Ti3Rh4Pd in P4/mmm by WC (remark: doubtful: the average over energy may be far from the value at the Fermi level itself, and can even change the other way) => density of states within about 0.4 eV of the Fermi level 0.648 states/eV per atom
NiRuW2 in I4/mmm by MACE-MPA-0 (machine-learned potential) => lowest optical phonon at the zone centre (negative if imaginary) 115.3 cm⁻¹
Ta5Co in C2/m by HSE12s (remark: doubtful: the cells may be in different spin or electronic states, so their differences needn't come from the stated change) => density of states within about 0.2 eV of the Fermi level 0.518 states/eV per atom
LaTeSe2O in P4/nmm by DFT-PBEsol => volume 23.1 Å³/atom
chalcopyrite copper aluminum disulfide, O(S), 1 in every 16 substituted by DFT-r2SCAN => substitution energy -1.96 eV
Fe2Ti4As3 in Amm2, (010) surface, 11.1 Å thin film by DFT-r2SCAN (remark: doubtful) => density of states within about 0.2 eV of the Fermi level 0.509 states/eV per atom, spin polarisation near the Fermi level -27.80 %, largest spin moment on one atom 3.026 μB
FeY8Sb3Te4 in R-3m by DFT (LDA) => calculated band gap 0.00 eV
L12 Ir3V, (311) surface, 5.7 Å thin film by DFT (LDA) => calculated band gap 0.00 eV
NiIrCaP2 in I-4m2, (100) surface, 3.9 Å thin film by DFT-HSE06 => density of states within about 0.2 eV of the Fermi level 0.497 states/eV per atom
VMo2Se2Te4 in P3m1, Vac(Se)^{×} (site 2 of 2), 36 atoms per supercell by DFT (LDA) (remark: doubtful: the moment doesn't fit the electron count, so bands are partly filled on this k-mesh) => net spin moment of the cell 3.282 μB, largest spin moment on one atom 0.962 μB
VNbO4 in Pmc2_1 by PBEsol+DMFT => largest lasting moment of a d shell in the paramagnet 1.933 μB, largest instantaneous moment of a d shell 2.151 μB
CuMn4S8 in F-43m, (001) surface, 9.2 Å thin film by DFT-HSE06 (remark: not the ground state) => calculated band gap 0.00 eV
SnPb4S4Te in R3m, (11-20) surface, 8.5 Å thin film by DFT (LDA) (remark: doubtful: it includes the strain energy of another functional's geometry) => surface energy 0.50 J/m2
ZnCuBa2 in P6_3/mmc by DFT-r2SCAN => calculated band gap 0.00 eV
titanium trisulfide in P2_1/m, Mn(S) (site 1 of 3), 1 in every 24 substituted by rVV10 => substitution energy 1.13 eV
YZn2Ge2 in Cmcm, (001) surface, 6.0 Å film by DFT-PBEsol => density of states within about 0.2 eV of the Fermi level 0.620 states/eV per atom